First-principles data

| Formula | Space group | System | Theory | Result |
|---|---|---|---|---|
| intermetallic Mg4Zn3(0001) slab | P6_3/m, hexagonal | d_slab = 11.5 Å | r²SCAN | DOS within ~0.2 eV of EF 0.390 states/eV per atom |
| Nb2CN(11-20) slab | P3m1, trigonal | d_slab = 4.6 Å | r²SCAN | DOS within ~0.2 eV of EF 0.473 states/eV per atom |
| TaSiTe | P4/nmm, tetragonal | 2D sheet, 3L | HSE06+D3(BJ) | DOS within ~0.2 eV of EF 0.330 states/eV per atom |
| intermetallic AlSn4(001) slab | Ccce, orthorhombic | d_slab = 9.9 Å | PBEsol | DOS within ~0.2 eV of EF 0.465 states/eV per atom |
| Ti2VSi2 (titanium vanadium silicide) | P4/mbm, tetragonal | (100)-oriented surface, d_slab = 12.9 Å | r²SCAN | DOS within ~0.2 eV of EF 0.578 states/eV per atom; near-EF spin polarization -18.12 %; largest on-site spin moment 1.945 Bohr magnetons |
| intermetallic BaSrPt2Ga2(11-20) slab | P-3m1, trigonal | d_slab = 10.9 Å | r²SCAN+SOC | DOS within ~0.2 eV of EF 0.569 states/eV per atom |
| intermetallic Ti3In | Pm-3m, cubic | - | HSE06 | DOS within ~0.2 eV of EF 0.796 states/eV per atom |
| CaIr2GaSi | - | (100) film, about 8 Å thick (on the ordered crystal's own axes) | PBEsol | DOS within ~0.2 eV of EF 0.445 states/eV per atom |